Calculated properties

rhombohedral ordered SnS₁.₂₅Te₀.₇₅ (R3m) | MACE-MPA-0 (machine-learned potential) | volume: 28 Å^3/atom
orthorhombic ordered Ga₀.₅Al₀.₅As (Pmn2₁), Si on the As site (Si(As)) (next to 3 Al and 1 Ga), 1 in 16 | DFT-r2SCAN | a-axis lattice constant: 4.014 Å | cell length b: 8.024 Å | lattice parameter c: 5.674 Å | doped-site bond distance d_avg, averaged over the 4 nearest neighbours: 2.414 Å | relative variation of the volume per atom: 0.074 %